Calculated properties

formula & symmetry & system & theory & remark & result \\
\hline
otherwise clean GaN(10-10) & - & reaction SiH4(g) + NH2* → NH(SiH3)* + H2(g) (exchange with a surface group; the molecule's Si atom gives one of its own H atoms to the leaving group, and takes the surface's) at a surface Ga atom, a neighbouring N bears H, 1.32 nm² cell & ωB97M-V//r2SCAN+rVV10 & not checked against measurements; a higher saddle may lie on the way; other bonds change too; the reference surface relaxed to a lower form; the saddle covers only a later part of the step; the saddle covers only part of the step; the surface rearranged as it relaxed & reverse barrier height with respect to the products in their adsorbed state 2.28 eV \\
gaseous Nb(NtBu)H3 & - & name: (tert-butylimido)trihydridoniobium & G0W0@ωB97X-D3(BJ)//ωB97X-D3(BJ) & not checked against measurements & binding energy of occupied level 13, counted from the highest, with levels of like energy grouped 26.9 eV \\
cubic BAs & No. 216 & antimony on the boron site, net spin 0 μB at charge +2 and 1 μB at charge +1 & DFT-r2SCAN & such values missed their lab check & spectral width of the emission at T = 0 K (e⁻ capture, initial q = +2) 0.11 eV; emission linewidth at 0 K for hole capture by the +1 charge state 0.12 eV \\
O vacancy in amorphous In-Ga-Sn-Zn oxide (In:Ga:Sn:Zn = 2:1:1:2) & - & - & DFT-HSE06 & a learned potential made the glass; probably too shallow; leaves out levels buried in the valence band; some of its traps are shallow in r2SCAN, and may ionise in a larger cell & σ(occupied KS defect level) over sites, q = 0 0.31 eV \\
α-quartz SiO2 & P3221 & Mg on Si's site next to Mg on Si's site, in its lowest form at each charge & DFT-HSE06 & depends on the cell's size; not checked against measurements & minimum principal component of the elastic dipole tensor for q = 0 (positive = expansive) -1.8 eV; middle principal value of the elastic dipole tensor P_ij at q = 0 (positive = expands the crystal) 2.7 eV; highest principal component of the elastic dipole tensor, P_max (charge state 0, positive for expansion of the host) 11.8 eV \\
GaAs(110):OH,H (one OH per top Ga, one H per top As) & - & etch step *Ga + *OH + HCl(g) + H2O(g) → *Ga-Cl + H2O(g) + H2O(g) (HCl turning OH into H2O, with H2O as the proton's relay), 1.35 nm² cell & HSE06-D3(BJ)//r2SCAN+rVV10 & not checked against measurements; a higher saddle may lie on the way; a lower path may exist; the saddle covers only a later part of the step; the saddle may be that of another motion; the surface is metastable, as it has a lower form & E_TS − E_IS 0.30 eV; saddle-point energy relative to the separated reactants -1.22 eV \\
4H-SiC & - & cadmium on the silicon site, 4H polytype, charge 0, spin 1, on the hexagonal site of Si, about Cs symmetry, nucleus: Si with 4 C at 1.86 to 1.89 Å, 1.86 Å from the atom with the most spin & r2SCAN on HSE06 geometries & the isotropic part lacks core polarization & isotropic ²⁹Si hyperfine parameter A_iso 9.80 MHz; silicon-29 dipolar hyperfine coupling constant (A∥ − A_iso)/2 -0.54 MHz \\
MgZn3Se4 & P-43m & interstitial Pt, an ordered alloy, with the pure elements as reservoirs & DFT-HSE06 & a lower state may be missing; a hybrid suits this metal reservoir poorly; not checked against measurements & defect formation energy E^f for a mid-gap Fermi level 1.77 eV; q minimizing the formation energy E_f(q) at E_F = E_g/2 above the VBM 0.00 e; formation energy E_f of the defect with charge +2 for a Fermi level at the top of the valence band 0.60 eV; formation energy E_f of the defect with charge +1 for a Fermi level at the top of the valence band 1.03 eV; formation energy E_f of the defect with charge 0 for a Fermi level at the top of the valence band 1.77 eV \\
OH-terminated m-HfO2(-111) (terminal OH: 2.3 nm⁻², bridging OH: 2.3 nm⁻²) & - & C atom (in a molecule with no bond to the surface; bonded to H, 2 C and Ru; one of 8 alike) of intact adsorbed Ru(EtCp)2, coverage 0.76 per nm² & r2SCAN+rVV10 & - & length of the C–H bond 1.08 Å; C–C bond length 1.43 Å; length of the C–Ru bond 2.17 Å; height relative to the topmost heavy atom of the surface before adsorption 3.8 Å \\
β-Ga2O3 & C2/m & Mn on Ga's site, octahedral Ga site, neutral, 4 unpaired electrons, averaged over directions & r2SCAN + T-matrix and Boltzmann transport & this method missed its lab check; leaves out scattering by the defect's spin or reorientation & lattice thermal conductivity at 300 K for a defect concentration of 1 × 10¹⁷ cm⁻³ 18.7 W/m·K; k_L (300 K, defect conc. 1e18 cm⁻³) 18.7 W/m·K; lattice thermal conductivity κ_l (300 K, 1e19 defects/cm³) 18.6 W/m·K; κ_ph (T = 300 K, N_def = 1 × 10²⁰ cm⁻³) 17.3 W/m·K; phonon thermal conductivity at 300 K and a defect density of 1 × 10²¹ cm⁻³ 11.6 W/m·K \\
hexagonal La2O3 & No. 164 & complex formed by strontium on the lanthanum site and fluorine on the oxygen site, charge +1, spin 1/2, on the O site with 6 La at a mean 2.73 Å, about C1 symmetry, nucleus: F with 5 La at 2.79 to 2.83 Å, 1 Sr at 2.82 Å and 6 O at 3.05 to 3.18 Å, part of the defect, 3.98 Å from the atom with the most spin & DFT-HSE06 & a lower, rearranged state exists & atomic spin population (Voronoi partitioning) 0.000 electrons \\
gaseous CF3CH2CH3 & - & name: 1,1,1-trifluoropropane & binary-encounter-Bethe (BEB) theory on Hartree-Fock orbitals with an ωB97M-V threshold & not checked against measurements & electron-impact total ionization cross section (TICS) at 15 eV 0.183 Å²; electron-impact total ionization cross section (TICS) at 20 eV 1.35 Å² \\
Cl-modified Mo(110) (7.2 Cl nm⁻² added to the bare surface) & - & recoil ejection of MoCl from the surface, kick along the outward normal to the group MoCl as a whole with ligands that it shared with its neighbours, which has 10 Mo-Mo, 1 Mo-Cl and 2 Cl-Mo bonds to the surface and whose Mo lies 1.90 Å below the highest atom, 0.84 nm² cell at 0 K & RPBE on r2SCAN geometries & the same calculation in r2SCAN missed its lab check on differences between elements' cohesive energies & energy cost of removing a neutral MoCl group with both fragment and surface held rigid 7.27 eV \\
Si/Ti-terminated Ti5Si3(0001) with one outermost Si atom replaced by In & - & In relaxes off the site & RPBE on rescaled rev-vdW-DF2 geometries & the same calculation in rev-vdW-DF2 missed its lab check on pure metals; reference state: run without spin, though it may be magnetic & energy change on moving the impurity to this site from an equivalent site 5.1 Å below the surface -1.17 eV \\
polar Pca2_1 Hf0.5Zr0.5O2(111) slab between the (0001) faces of two ruthenium electrodes shorted together & - & 6 cation planes thick, ordered alloy, hcp Ru strained to fit the film, abrupt single-domain model, polarization counted from cubic fluorite, with Ge in place of all the outermost cations at its top interface, polarized toward the top interface & r2SCAN+rVV10 & not checked against measurements; the film became distorted at an interface & electric field across the film thickness (negative when opposing the polarisation) 3.3 MV/cm \\
dangling-bond center As2O≡In• near the interface between HfO2 and an In-terminated InAs(001) substrate & - & 0.3 Å into the InAs from interface 1, the upper cation-terminated (001) face of InAs against HfO2, total charge 0, reaction: among the atoms of In• + HF, a step that breaks As-In and F-H and forms As-H & r2SCAN + harmonic transition-state theory & one path at one site in one model; a more direct path may be much lower; only H's modes are counted; no tunnelling; not checked against measurements & hydrogen-to-deuterium isotope effect on the forward reaction rate at 125 °C 3.7; hydrogen-to-deuterium isotope effect on the forward reaction rate at 400 °C 2.3; KIE (k_H/k_D) of the reverse reaction at 125 °C 2.2; KIE (k_H/k_D) of the reverse reaction at 400 °C 1.7 \\
a-Ga-Zn-O (cation ratio Ga:Zn = 1:5) & - & O atom (bonded to 4 Zn at 1.96 to 2.06 Å) (the lower in coupling of 2 such), defect-free, quenched sample 5 & DFT-r2SCAN & such values missed their lab check; a learned potential made the glass & ¹⁷O quadrupole coupling constant (C_Q) 2.15 MHz; asymmetry parameter η of the electric field gradient tensor 0.57 \\
solid Ti(C4H10Se)2Cl4 (C4H10Se has SMILES CC[Se]CC) & - & molecular crystal, space group P21/c, 4 formula units per primitive cell & rev-vdW-DF2 & this method missed its lab check on differences between like compounds; this functional's sublimation energies depend on the pseudopotentials & ΔH_sub(298 K) 132.8 kJ/mol \\
the aqueous cleavage of the Al-O bond of Al(OH)2(H2O)-OSi(OH)3 (a cluster model of a silicate of Al) by HCl & - & 3 further explicit waters, etchant at 1 mol/L, its parts already together, a path on which the metal first binds the new group & ωB97M-V/SMD//B3LYP-D4 & this method missed its lab check; the metal has fewer neighbors than in many solids, so may react far more easily than its film; the metal may hold too few waters; ωB97M-V's barriers on metals are below measured ones; forms with a further bridge, which can be much lower, were left out & gas-phase ΔE_el part of the activation Gibbs energy at 25 °C 4.6 kJ/mol; continuum solvation correction ΔΔG_solv to the free-energy barrier at 25 °C 50.4 kJ/mol; ΔZPE term of the free-energy barrier ΔG‡ at 25 °C 0.4 kJ/mol; entropy term (-TΔS) of the free energy barrier at 25 °C 9.9 kJ/mol \\
gaseous PtBr2(CO) & - & name: dibromo(carbonyl)platinum & binary-encounter-Bethe (BEB) theory on G0W0 levels//ωB97X-D3(BJ) & not checked against measurements & electron-impact ionisation rate coefficient for Maxwellian electrons at kT = 2 eV 5.9e-16 m³/s; electron-impact ionisation rate coefficient for Maxwellian electrons at kT = 3 eV 4.6e-15 m³/s; electron-impact ionisation rate coefficient for Maxwellian electrons at kT = 5 eV 2.8e-14 m³/s; electron-impact ionisation rate coefficient for Maxwellian electrons at kT = 10 eV 1.3e-13 m³/s \\
reactant complex for gas-phase abstraction from ZrF4 by GeH3 to give ZrF3 and GeH3F & - & doublet & PBE0-D3(BJ)//ωB97X-D3(BJ) & not checked against measurements & enthalpy minus the summed enthalpies of the isolated reactants, all at 298 K -13.6 kJ/mol \\
fluorine incorporated in place of oxygen in an amorphous InGaZnO4 network quenched at 270 kelvin per picosecond & - & at an O site originally bonded to Ga at 1.80 Å, In at 2.16 Å, In at 2.17 Å & DD-PBE0 & a learned potential made the glass; not checked against measurements; one site in one model; one of its charges may have a lower form; includes a lasting rearrangement of the glass & (+1/-1) transition level below the conduction band -0.06 eV \\
gaseous V(NtBu)I3⁺ & - & doublet, cation of: (tert-butylimido)triiodovanadium & ωB97X-D3(BJ) & - & ZPE 3.539 eV \\
β-Si3N4 & - & rhenium on the silicon site, charge 0, spin 1/2, about Cs symmetry, nucleus: N with 2 Si at 1.70 to 1.72 Å and 1 Re at 1.89 Å, 1.89 Å from the atom with the most spin & PBEsol on HSE06 geometries & - & a_iso(¹⁴N) -1.72 MHz; axial part b of the ¹⁴N hyperfine interaction (A∥ = a_iso + 2b) 0.23 MHz; ¹⁴N quadrupole coupling constant e²qQ/h 0.72 MHz; atomic spin population (Voronoi partitioning) 0.005 electrons \\